Simulation summary

Mo12 O47 Se1 Ti1 Zr5 [Cm] / r2SCAN+rVV10 / density 4.04 g/cm³ / cohesive energy 6.16 eV/atom
ordered In₀.₅Al₀.₅F₃ [P2₁/c], non-spin-polarized / r2SCAN+rVV10 / computed band gap 6.3 eV
(11̄0) Bi8 O48 Rh1 Sc7 Sr16 surface [P1̄] / r2SCAN meta-GGA (remark: may be polar) / surface energy 1.2 J/m²
wurtzite-derived BeCN₂ / HSEsol / net moment 0.0 μB per atom
Al6 Ni1 Pt3 [P3m1] / r2SCAN meta-GGA / shear modulus 86 GPa / Young's modulus 219 GPa
Ag15InSn7TcSe8S16 [P1] / r2SCAN meta-GGA / net moment 0.0 μB per atom
Au3 O6 Sc2 Y1 [P6₃/mcm] / HSE06 hybrid DFT / energy of formation -2.3 eV per atom
N6 Ti5 [C2/m] / r2SCAN meta-GGA / net moment 0.0 μB per atom
Ag1 Al13 K2 Te20 [P1] / r2SCAN+rVV10 / net moment 0.0 μB per atom
In2 O5 Sn1 [Pnma] / HSE06 hybrid DFT / computed band gap 2.5 eV
Hf6N [R-3] / r2SCAN meta-GGA / bulk modulus 133 GPa
Pd2ZnSi [Fm-3m], (331) surface / r2SCAN meta-GGA / surface energy 1.1 J/m²
hexagonal Bi₂Ge₂Te₅ [P3̄m1] / rev-vdW-DF2 / computed band gap 0.5 eV
Hf5CuSn3 [P63/mcm], (11-20) surface / r2SCAN meta-GGA / surface energy 1.7 J/m²
ordered BaGe₁.₅Si₀.₅O₅ [P2₁] / a search for surface states (r2SCAN) (remark: may differ on a face or cut of like energy) / computed part of the gap that surface states fill 0.01 eV / computed reach of filled surface states into the gap 0.00 eV / computed reach of empty surface states into the gap 0.01 eV
Cl4 Lu2 S1 [Pnna] / r2SCAN+U, at the ground state's structure / estimated depth of Ce³⁺'s 5d level below the conduction band 0.92 eV
Si4O8Se [P1] / the study of doping limits (r2SCAN, against HSE06's band edges) / p-type doping limit above the valence-band top -0.25 eV
Na2DyTcO6 [P21/c] / r2SCAN meta-GGA / density 5.36 g/cm³ / energy above competing phases 102 meV/atom
I4 In2 Mn1 [I4̄2m] / r2SCAN+U+rVV10 / computed band gap 1.4 eV
Y11AgNb3ReO28 [P1], (122) surface / r2SCAN meta-GGA / surface energy 0.9 J/m²
LuIn3O6 [R-3] / r2SCAN meta-GGA / volume 13 Å³ per atom
L12 Fe₃Ge / r2SCAN meta-GGA / density 8.11 g/cm³ / energy above competing phases -17 meV/atom / cohesive energy 4.54 eV/atom / states at Fermi level 0.35 per eV per atom
MoN₂ (molybdenum dinitride) [Fd3̄m], (111) slab / r2SCAN+rVV10 / surface energy 1.1 J/m²
Ba4 O15 Ta7 [P4/mmm] / r2SCAN meta-GGA / volume 13 Å³ per atom
S1 Si3 Th2 [Cmcm] / DFT-LDA / energy of formation -1.0 eV per atom
Ag2 Ge1 Ra1 S4 [I222] / r2SCAN+rVV10 / shear modulus 17 GPa / Young's modulus 46 GPa
Ca3P2 [Ia-3] / r2SCAN meta-GGA / energy of formation -1.3 eV per atom [measured: Ca3P2 (phase not stated): formation enthalpy -1.049 eV/atom (298 K)]
As2 F6 Hg6 S2 Si1 [R3m] / r2SCAN+rVV10 / net moment 0.0 μB per atom
Au2 Cu1 Zn1 [Fm3̄m] / r2SCAN meta-GGA / density 14.46 g/cm³ / energy above competing phases -7 meV/atom / cohesive energy 3.21 eV/atom / states at Fermi level 0.26 per eV per atom
Ca4 O1 P2 [I4/mmm] / r2SCAN+rVV10 / net moment 0.0 μB per atom
(202̄1) Ni1 Si1 Ti1 surface [P6̄2m] / r2SCAN meta-GGA / work function 4.4 eV
(010) ordered Hf₁.₅Zr₁.₅O₅Se surface [Pc] / r2SCAN meta-GGA / surface energy 1.4 J/m²